First-principles data

Q: What does DFT-PBEsol give for the rubidium cadmium phosphide RbCdP (P-6m2)?
A: The Hill-averaged shear modulus G_H is 19.60 GPa, the Young's modulus (Voigt–Reuss–Hill average) is 48.97 GPa, the elastic stiffness constant C11 is 91.86 GPa, the elastic stiffness constant C12 is 36.95 GPa and the elastic stiffness constant C13 is 7.60 GPa.